Computed values

At the HISS level, Ca2Zn3Al [No. 8] shows a density of states within about 0.2 eV of the Fermi energy of 0.356 states/eV per atom.
According to PBEsol, La2AgGa3 [Cm] has a density of states within about 0.2 eV of the Fermi energy of 0.501 states/eV per atom, a VRH shear modulus G of 42.35 GPa, a VRH Young's modulus of 105.4 GPa, an isotropically averaged Drude plasma energy of 2.283 eV, a mean ρ_0 × λ over crystal directions of 35.90 10⁻¹⁶ Ω m² and a Hill-averaged Poisson ratio of 0.244.
According to rSCAN, ε-titanium(II) oxide has a density of states within about 0.2 eV of the Fermi energy of 0.115 states/eV per atom.
According to SOGGA, CsKIn2Pb2 [No. 99] (remark: doubtful) has a density of states within about 0.2 eV of the Fermi energy of 0.163 states/eV per atom.